Computed values

P6₃mc phase of GaN with 2.08% of its gallium atoms replaced by cadmium (9.2×10²⁰ cm⁻³), periodic neutral impurities, r2SCAN lattice of the undoped host, spin-orbit coupling neglected by r2SCAN meta-GGA (remark: the same calculation in HSE06 missed its lab check) -> Moss–Burstein shift from rigid-band doping of the pure host to the same hole concentration 0.229 eV, optical hole mass with EF shifted rigidly in the undoped host bands to give the same hole count 1.46 m_e, bare plasma energy for the same number of holes in the rigid bands of the undoped host 0.931 eV
F_O in amorphous In-Ga-Zn-O (In:Ga:Zn = 2:2:1), O site with d(O–Ga) = 1.79 Å and d(O–In) = 2.10, 2.12 Å in the defect-free cell, εF at CBM, μ = ½E(F₂) and ½E(O₂) by DD-PBE0 (remark: a learned potential made the glass; not checked against measurements; one site in one model) -> defect formation energy E^f[X^q] for q = +1 -0.15 eV, defect formation energy E^f[X^q] for q = -1 0.28 eV
melt-quenched amorphous InGaZnO₄ (quench rate 270 K/ps), In atom (with a share of the trapped electrons; neighbours O at 2.17, 2.23, 2.35 and 2.37 Å; nearest metal Ga at 2.71 Å; 1.99 Å from the defect) at an O vacancy (charge 0; the missing O was bonded to 1 In and 2 Ga; nearest metals Ga at 1.7 Å, In at 2.0 Å, Ga at 2.1 Å, Ga at 3.0 Å and Zn at 3.3 Å) by r2SCAN ΔSCF (remark: not checked against measurements; a learned potential made the glass) -> In 3d BE shift vs. mean In BE of the defect-free film -0.10 eV
methylated amorphous SiO2 (a model of SiOCH), with 2.8 Si-CH3 and 1.4 OH per nm², reaction Ru(dmbd)(CO)3 → Ru(dmbd)(CO)2* + CO (Ru(dmbd)(CO)3 = tricarbonyl(2,3-dimethylbutadiene)ruthenium) at a full inhibitor layer of acetic acid (bound by AcOH + OH* → C2H3O2* + H2O; 0.7 per nm²), 1.45 nm² cell by rev-vdW-DF2//r2SCAN+rVV10 (remark: not checked against measurements; an unconfirmed saddle; one patch of a glass that a learned potential made; the slab may have a lower form) -> ΔETS (vs. separated reactants) 1.15 eV, activation energy from the adsorbed state 1.67 eV, inhibitor-induced shift in transition-state energy (inhibited minus uninhibited surface, each at its best site) 0.18 eV
reaction MoH2Cp2* → MoH2(Cp)* + (Cp)* on Mo/N-terminated β-Mo2N(001) by optB88-vdW//rev-vdW-DF2 (remark: the same calculation in rev-vdW-DF2 missed its lab check; it probably has a faster way to split) -> transition-state energy relative to the adsorbed reactant 0.04 eV, transition-state energy relative to the gas-phase reactant -3.77 eV
intermediate in the aqueous cleavage of the Si-Cl bond of SiH2(SiH3)-Cl (a cluster model of silicon after a halogen's etch) by water (helped by HF), 3 further explicit waters, etchant at 1 mol/L, associative path; at this point: adduct by B3LYP-D4/C-PCM -> Si–Cl(leaving group) distance 2.517 Å, new Si–O bond length 1.879 Å, angle between the newly bound group and the leaving group at the reaction center 175 deg
2nd TS of Ga-P scission in GaP wet etching (etchant HBr, water solvent, cluster model Ga(OH)₂(H₂O)-PH₂), 3 further explicit waters, etchant at 1 mol/L, its parts already together, a path on which the metal first binds the new group; at this point: 3 H transfers by ωB97M-V/SMD//B3LYP-D4 -> Wiberg bond index of the Ga–P bond to the leaving group 0.76, intrinsic atomic orbital partial charge on the central gallium atom 0.96 e, net atomic charge of the leaving P from IAO population analysis 0.03 e
4H-silicon carbide, Cl-vacancy pair (Cl_C–V_C), 4H polytype, charge +2, spin 1/2, on the quasi-cubic site of C and the quasi-cubic site of C, about C1 symmetry, nucleus: Si with 2 C at 2.01 to 2.04 Å and 3 Si at 2.30 to 2.65 Å, 2.65 Å from the atom with the most spin by HSE06 hybrid DFT -> N↑ − N↓ in the atom's Voronoi cell 0.106 electrons, s-orbital spin population in the atom's PAW sphere -0.009 electrons, l = 1 component of the spin population in the atom's PAW sphere 0.003 electrons, Nd↑ − Nd↓ in the atom's PAW sphere 0.028 electrons
wurtzite GaN with 8.33% Lu on the cation sublattice, (0001) growth plane, +1% biaxial strain, one quasi-random Ga₄₄Lu₄N₄₈ simulation cell, free of domain walls by DFT-LDA (remark: the same calculation in r2SCAN+rVV10 missed its lab check) -> clamped-film piezoelectric coefficient d33,f along the film normal 3.80 pm/V
bare wurtzite ZnO(10-10), reaction ZnCl2(N2H4)* + N2H4(g) → ZnCl2(N2H4)2* at a top Zn atom (originally bonded to 3 O), 1.34 nm² cell by RPBE//r2SCAN+rVV10 (remark: not checked against measurements; a state may be metastable; the last uptake includes an O atom's return to its site) -> reaction energy of the ligand uptake step -0.35 eV
gas-phase dissociative ionization e⁻ + SiMe(NCO) → Si(NCO) + CH3⁺ + 2 e⁻ by ωB97M-V//ωB97X-D3(BJ) (remark: not checked against measurements) -> Eth (thermochemical, 0 K) 12.92 eV
reaction Ru(CO)₃* → Ru(CO)₂* + CO* on Ru/Si-terminated CsCl-type RuSi(110) by RPBE//rev-vdW-DF2 (remark: this method puts whole depositions too far uphill) -> reaction energy at infinite separation of the adsorbed species -0.26 eV